Calculated properties

Compound; Symmetry; Case; Functional; Remark; Result
first intermediate of Mo–O bond scission in MoO2(OH)-OMoO2OH (MoO3 cluster model) by HF in water; -; "6 further explicit waters, etchant at 1 mol/L, a path on which the metal first binds the new group; at this point: with the bond whole and a new group other than water on the metal"; B3LYP-D4/C-PCM; -; "internuclear distance of the scissile Mo–O bond to the leaving group 1.863 angstrom; Mo–F distance to the incoming group 1.942 angstrom; angle subtended at the central atom by the added group and the leaving group 150 °"
amorphous Ga-Zn-O with Ga:Zn = 1:1; -; "O atom (bonded to 1 Ga and 2 Zn; 3.10 Å from the defect) at an O vacancy holding one H (charge -1; as H on metal; the missing O was bonded to 2 Ga and 1 Zn; nearest metals Ga at 1.7 Å, Ga at 2.0 Å, Zn at 2.2 Å, Ga at 3.6 Å and Ga at 3.6 Å)"; DFT-r2SCAN; "not checked against measurements; a learned potential made the glass; metals trap two of the electrons; without the cell's charged background, about 0.2 eV higher per unit of positive charge; with the core hole its sign may differ"; "O 1s XPS binding energy shift (initial-state approximation) referenced to the mean of all O sites in the defect-free film -0.81 eV; initial-state O 1s core-level shift (CLS) from the same atom's binding energy in the pristine structure -0.20 eV"
amorphous In-Ga-O with In:Ga = 2:1; -; "In atom (bonded to 6 O; 3.98 Å from the defect) at an O vacancy (charge +2; the missing O was bonded to 3 In and 1 Ga; nearest metals Ga at 1.8 Å, In at 2.1 Å, In at 2.1 Å, In at 2.6 Å and Ga at 3.8 Å)"; LAK on r2SCAN geometries; "such values missed their lab check, which had only other elements; a learned potential made the glass; includes a lasting rearrangement of the glass; the sign means little, as η is near 1"; indium-115 quadrupolar coupling C_Q -269 MHz
an extra N atom in amorphous Ti35Al15N50; -; mean over cells, without zero-point energy; DFT-r2SCAN; "not checked against measurements; an unconverged hop may be higher; exchange with the host's own atoms wasn't searched, and may be easier; for H in metallic glasses such barriers are mostly above the measured ones; a learned potential made the glass"; "per-atom activation energy of the permeation coefficient with N2 gas as the reference state 1.14 eV; diffusion barrier 3.36 eV"
non-crystalline In–Ga–Zn oxide with [In]:[Ga]:[Zn] = 2:1:2; -; "In atom (bonded to 5 O; 2.54 Å from the defect) at interstitial H (charge +1; as a hydroxyl; nearest metals Zn at 2.4 Å, Zn at 2.4 Å, In at 2.5 Å, In at 2.6 Å and Ga at 2.7 Å)"; DFT-r2SCAN; "not checked against measurements; a learned potential made the glass; without the cell's charged background, about 0.2 eV higher per unit of positive charge; with the core hole its sign may differ"; "In 1s XPS binding energy shift (initial-state approximation) referenced to the mean of all In sites in the defect-free film -0.34 eV; initial-state In 1s core-level shift (CLS) from the same atom's binding energy in the pristine structure 0.39 eV"
sapphire (Al2O3); -; substitutional zinc impurity at the aluminum site next to a substitutional magnesium impurity at the aluminum site, net charge 0, spin quantum number 1, approx. C1 local symmetry; r2SCAN on HSE06 geometries; -; "summed spin population Σρ(Al) -0.02 electrons; summed spin population Σρ(Mg) 0.00 electrons; summed spin population Σρ(O) 1.85 electrons; summed spin population Σρ(Zn) 0.17 electrons"
shorted FeCAP made of (001)-oriented Pca21 HfO2 and Cr(110) electrodes; -; 8 cation layers in the film, Cr (bcc, Im-3m) strained to the film's in-plane lattice, sharp-interface monodomain model, P defined with respect to cubic fluorite; r2SCAN+rVV10; "not checked against measurements; the electrode is strained by up to 5.4%; sensitive to spin"; internal electric field along the film normal (positive along the polarization) 0.8 MV/cm
hexagonal GaN; P63mc; primary N recoil, wurtzite phase, PKA bonded to 4 Ga, 192 atoms, T = 0 K, launched ~3° off [11-20] and 38° off the vector to a bonded neighbor, aimed to miss the N atom 3.2 Å ahead by 0.2 Å; r2SCAN molecular dynamics; may be off, as a trajectory didn't conserve energy well; maximum kinetic energy of any atom other than the PKA at a recoil energy of 14.3 eV 1.2 eV
aqueous [WO2(C2H3O2)2(OH)(H2O)]⁻; -; "octahedral, singlet, ligand bound by 2 carboxyl O; ligand, in any protonation state: acetate"; ωB97M-V/SMD//B3LYP-D4 with 12 explicit outer waters; -; Σq_IAO(outer H2O) -0.20 e
gaseous Pt(NH2)(acac); -; name: (acetylacetonato)(amido)platinum; G0W0@ωB97X-D3(BJ)//ωB97X-D3(BJ); not checked against measurements; "electron binding energy of occupied level 13, numbered downward from the highest with degenerate levels taken together 14.7 eV; electron binding energy of occupied level 14, numbered downward from the highest with degenerate levels taken together 14.8 eV; electron binding energy of occupied level 15, numbered downward from the highest with degenerate levels taken together 15.1 eV; electron binding energy of occupied level 16, numbered downward from the highest with degenerate levels taken together 15.4 eV; electron binding energy of occupied level 17, numbered downward from the highest with degenerate levels taken together 16.4 eV; electron binding energy of occupied level 18, numbered downward from the highest with degenerate levels taken together 16.5 eV"
perovskite BaZrO3 with 6 Hf for Zr in 8 formula units; -; one quasi-random cell, stress-free, space group Pmma, pseudocubic axes a ≤ b ≤ c; DFT (LDA); "not checked against measurements; its symmetry isn't settled"; "lattice parameter a 4.126 angstrom; cell length b 4.126 angstrom; unit cell parameter c 4.141 angstrom; V/f.u. 70.49 Å3; average inter-octahedral bond angle at the shared anions 173.9 °"
Y-doped wurtzite AlN with Y on 33.3% of cation sites; -; (0001) layer biaxially strained by 0%, one Al32Y16N48 quasirandom cell, no configurational averaging; r2SCAN+rVV10; -; mean internal coordinate u 0.3931
thermal ALD of Ni on Ni(111) from Ni[CH3C(NCH3)2]2, then NH3; -; doses: 10 Pa for 2 s then 100 Pa for 10 s, with 5 s purges, Me-amd: N,N'-dimethylacetamidinate; a mean-field microkinetic model on rev-vdW-DF2 (worse than guessing on published processes); "this model missed its lab check; the model has no sink for the precursor's carbon, so any that stays limits growth; no sign that the precursor is stable; saturation is unsure, as dense layers rebuild the surface; the precursor may go on decomposing, so the real window may end far lower; the film may be impure"; upper temperature limit of the ALD window (scanned from 50 to 400 °C) 400 °C
the reaction CH3CH2I* → CH3CHI* + H* on Ir(111) precovered with 2.9 CH2CHCH2 per nm²; -; 1.03 nm² cell; rev-vdW-DF2; not checked against measurements; reaction energy relative to isolated adsorbed species, without coadsorbate interactions -0.13 eV
ferroelectric Pca2_1 Hf0.5Zr0.5O2(001) film sandwiched between O-terminated IrO2(100) electrodes under short-circuit conditions; -; 8 cation planes thick, ordered alloy, rutile IrO2 strained to fit the film, abrupt single-domain model, polarization counted from cubic fluorite, with 1/2 N added for each outermost cation at its top interface, polarized toward the top interface, at the interface that the polarization points toward; r2SCAN+rVV10; "not checked against measurements; the film reconstructed here"; signed distance from the film's outermost cation plane to its outermost oxygen atom (outward positive) 1.17 angstrom
isolated Sn adatom on single-layer WS2; -; unreacted adsorbed state; rev-vdW-DF2; "the same calculation in r2SCAN+rVV10 missed its lab check; the program warned about an electronic state"; Eb = E_slab + E_atom − E_slab+atom 1.03 eV
C diffusion along the Σ7 (111) twist grain boundary in fcc Cu; -; -; DFT-PBEsol; the same calculation in r2SCAN missed its lab check; energy of the segregated solute minus that at its most stable site in bulk Cu -0.58 eV
substitutional Te on the S sublattice next to an adjacent V_S in the same S sublayer of unsupported monolayer 2H-MoS2; -; -; dielectric-dependent range-separated hybrid r2SCAN; a charge is only barely stable; "thermodynamically stable charge state with the Fermi level at mid-gap 0.00 e; maximum stable charge state 1 e; lower limit of the stable charge-state range -1 e"
rutile SnO2; P42/mnm; substitutional chromium impurity at the tin site, charge +2, spin 1, about C2v symmetry, nucleus: Sn with 6 O at 2.02 to 2.24 Å, 3.58 Å from the atom with the most spin, mean of 2 alike; PBEsol on HSE06 geometries; the isotropic part lacks core polarization; "Fermi contact term of the ¹¹⁹Sn hyperfine interaction -13.1 MHz; A_dip(¹¹⁹Sn) (A∥ = A_iso + 2A_dip) -0.58 MHz"
adsorbate-free Co(0001); -; "surface Co atom (bonded to 9 Co, and to Cl and Zr of the adsorbate; 0.1 Å above the adsorbate-free surface's top heavy atom; one of 2 alike) beside intact adsorbed ZrCl4, areal coverage of 1.19 per square nanometer"; RPBE ΔSCF on r2SCAN+rVV10 geometries; "its lab check passed, but had no case like this; about the mean of a spin-split line"; Co 2p3/2 core-level shift with respect to the substrate line -0.17 eV
amorphous In-Zn-O with In:Zn = 1:1; -; "O atom (bonded to 3 In and 1 Zn; 3.63 Å from the defect) at an O vacancy (charge +2; the missing O was bonded to 3 In and 1 Zn; nearest metals In at 2.0 Å, Zn at 2.2 Å, In at 2.4 Å, In at 2.5 Å and In at 3.5 Å)"; DFT-r2SCAN; "not checked against measurements; a learned potential made the glass; without the cell's charged background, about 0.2 eV higher per unit of positive charge; with the core hole its sign may differ"; "O 1s XPS binding energy shift (initial-state approximation) referenced to the mean of all O sites in the defect-free film 0.78 eV; initial-state O 1s core-level shift (CLS) from the same atom's binding energy in the pristine structure 0.42 eV"
elementary step *SiI2CH3 → *SiICH3 + *I over Sc/Si-terminated ScSi(010) (lattice parameters ordered c < a < b); -; -; optB88-vdW//rev-vdW-DF2; "the same calculation in rev-vdW-DF2 missed its lab check; further bonds break past the saddle; the top lies below the separated reactants or products"; activation barrier relative to the adsorbed reactant 0.05 eV
ferroelectric LiNbO3; R3c; substitutional iridium impurity at the niobium site; r2SCAN with HSE06 band edges; such peaks were too low in GaN; free-to-bound emission peak (radiative electron capture, initial q = +1) 1.81 eV
InP; -; indium-on-phosphorus antisite, q = +2, S = 1, approx. C3v; DD-PBE0 on HSE06 geometries; the ground state is unsure; "summed spin population Σρ(In) 1.28 electrons; summed spin population Σρ(P) 0.71 electrons"
gaseous Ti(OMe)3(OSiMe3)⁺; -; doublet, cation of: trimethoxo(trimethylsiloxo)titanium; ωB97X-D3(BJ); -; Hirshfeld spin population summed over the trimethylsilanolate ligand 0.99
orthorhombic NiSi; Pnma; beryllium diffusion by exchange with a vacancy, substitutional on the Si site, paired with a Si vacancy, b < a < c setting; DFT-r2SCAN; -; "Bader charge of Be in the lowest-energy configuration 1.50 e; m_Be, lowest-energy state 0 μB; ΔV_rel (ground state) -9.2 Å3; shortest Be-Ni distance in the lowest-energy state 2.26 angstrom; shortest Be-Si distance in the lowest-energy state 2.55 angstrom"
HF2⁻-induced Ge–O bond breaking in the oxidized-SiGe model compound Ge(OH)F2-OSiH3 in water; -; 3 additional explicit H₂O, etchant at 1 mol L⁻¹, associative reaction path; r2SCAN-D4/SMD//B3LYP-D4; "this method missed its lab check; in ωB97M-V/SMD it lies below a neighboring minimum, so is no barrier from that side"; "Gibbs free energy difference ΔG at 25 °C of transition state 1 (Ge-F formation accompanied by H transfer) with respect to the sum of the isolated reactants 8.9 kJ mol⁻¹; free energy of the H-transfer transition state TS3 relative to the isolated reactants at 25 °C -61.9 kJ mol⁻¹"
C2H5 adsorbed on Ru(0001) precovered with 1.3 hfac per nm²; -; 1.59 nm² cell, hfac: hexafluoroacetylacetonate; rev-vdW-DF2; -; "shortest C–Ru bond length between adsorbate and surface 2.20 angstrom; shortest H–Ru bond length between adsorbate and surface 1.96 angstrom; longest carbon-hydrogen bond length in the adsorbate 1.16 angstrom; C-C bond length of the adsorbed species 1.52 angstrom"
CuAu-I ordered InGaAs2; P-4m2; substitutional silver impurity at the gallium site, total magnetic moment 0 μB for q = 0 and 1 μB for q = -1; HISS; the spin is unsure; "ΔQ (0/-1) 1.82 amu^½ Å; largest atom displacement on changing charge state, 0/-1 0.06 angstrom"
Nb2N; P-31m; Au migration by the vacancy mechanism, on Nb's site, paired with a vacancy of Nb; DFT-r2SCAN; this method missed its lab check; Ea for diffusion at constant cv 2.91 eV
wurtzite AlN alloyed with Be and Zr at 8.33% and 8.33% of the cation sites, respectively; -; σ = 0, Al40Be4Zr4N48 SQS (one configuration), homogeneous P reversal, wurtzite → h-BN-like → inverted wurtzite; DFT (LDA); not checked against measurements; "ferroelectric switching barrier 144.0 meV per formula unit; energy difference between the reversed and initial states at fixed dopant positions -5.5 meV per formula unit; c-axis spontaneous polarization, half the polarization change on switching 126.9 μC/cm2"
Nb4N3; I4/mmm; In migration by the vacancy mechanism, on Nb's site, paired with a vacancy of Nb; PBEsol on r2SCAN geometries; "not checked against measurements; the host rearranges differently round the pair and the lone vacancy"; Eb(solute–vacancy), with Eb > 0 for attraction 0.71 eV